formula & system & theory & remark & result \\
\hline
CH3O-covered Ru/Si-terminated RuSi(110) in the CsCl structure & 0.97 nm² cell & RPBE//rev-vdW-DF2 & not checked against measurements; the surface itself rearranges; at best metastable in rev-vdW-DF2; may be far too high, as forms that rebuild the surface were set aside & mean formation energy per adsorbate (10.3 per nm², against CH4(g), H2O(g) and H2(g)) 1.77 eV; mean formation energy per adsorbate (11.3 per nm², against CH4(g), H2O(g) and H2(g)) 2.03 eV; mean formation energy per adsorbate (12.3 per nm², against CH4(g), H2O(g) and H2(g)) 2.27 eV \\
gas-phase reaction SbCl2 → SbCl + Cl & - & ωB97M(2)//PBE0-D3(BJ) & - & bond dissociation enthalpy at 298 K 313.1 kJ/mol \\
the product complex of the gas-phase protolysis IrCl3 + HI → IrCl2I + HCl & triplet & ωB97X-D3(BJ) & - & entropy at 298 K and 1 bar relative to the separated reactants -138.2 J/(mol K); total Hirshfeld charge on the first reactant's atoms -0.19 e; net spin population on the first reactant's atoms 1.66 \\
the reactant complex of the gas-phase reaction Mo(N(CH3)2)4 + SiH3OH → Mo(N(CH3)2)3(OSiH3) + HN(CH3)2 & singlet; second reactant: a molecular model of a lone silanol, in its smallest model; surface modeled: silica & r2SCAN-D4//ωB97X-D3(BJ) & not checked against measurements & enthalpy at 298 K relative to the separated reactants -17.3 kJ/mol \\
decomposition of adsorbed SiCl2OC(CH3)(CHC(CH3)(O)) to adsorbed acetylacetonate and adsorbed SiCl2 on the silicon-terminated (011) face of RhSi in the MnP structure (indexed with b < a < c) & acac: acetylacetonate & harmonic transition-state theory on RPBE//rev-vdW-DF2 & the saddle has no imaginary mode on a rigid slab & log10 of the forward rate constant in s⁻¹ (200 °C) 7.3; log10 of the forward rate constant in s⁻¹ (300 °C) 8.6; log10 of the forward rate constant in s⁻¹ (400 °C) 9.4; log10 of the backward rate constant in s⁻¹ (300 °C, per site at unit coverages) 11.1 \\
bare, unpassivated (110) RuAl & surface Ru atom (bonded to 6 Al and 4 Ru, and to C of the adsorbate; 0.1 Å above the adsorbate-free surface's top heavy atom) beside reacted SiMe3(OMe) (split into C3H9OSi (on Al and Ru) and CH3 (on Al and Ru)), coverage 1.00 per nm² & r2SCAN on r2SCAN+rVV10 geometries & other products may be lower & Bader charge of Ru (ground state) -1.53 e; Bader charge of Ru (with the core hole, counting its charge) -1.40 e \\
SiCl4 adsorbate on a bare diamond(100) slab, symmetric (2×1) dimer reconstruction & coverage 0.99 per nm², intact & RPA+rSE@PBEsol//r2SCAN+rVV10 & not checked against measurements; at best metastable, as a reacted form is lower in r2SCAN+rVV10 & adsorption energy (negative if bound) -0.35 eV \\
interstitial Cl in amorphous In-Ga-Zn oxide (In:Ga:Zn = 5:1:3) & at a site where it rests at charge -1 as a chloride ion, with Cl bonded to In at 2.38 Å, Zn at 2.50 Å, Ga at 2.67 Å, Fermi level at the conduction band minimum, against ½Cl2 & hybrid DFT (HSE06) & a learned potential made the glass; not checked against measurements; one site in one model & formation energy (charge -1) -0.43 eV \\
stack of MoSe2, WSe2 and WSe2 (bottom to top) in AbA BcB CbC stacking & sites lettered from the bottom, anions in capitals, strained to a common lattice & r2SCAN+rVV10 & not checked against measurements & share of the conduction band minimum on layer 2 from the bottom 0.00 %; share of the conduction band minimum on layer 3 from the bottom 0.00 % \\
the gas-phase dissociative ionization e⁻ + BOCl → BO⁺ + Cl + 2 e⁻ & - & CCSD(T)//ωB97X-D3(BJ) & not checked against measurements & thermochemical threshold energy at 0 K 18.09 eV \\
gaseous YOCl & name: chlorooxoyttrium & ωB97M-V without VV10//ωB97X-D3(BJ) & not checked against measurements & mean static electronic polarizability 7.60 Å³ \\
initially clean W(110) after adsorption of 3.5 Cl atoms per nm² & 0.85 nm² cell & r2SCAN+rVV10 & - & mean Bader charge (added Cl bonded to 3 W) -0.64 e; mean Cl-W bond length (added Cl bonded to 3 W) 2.552 Å \\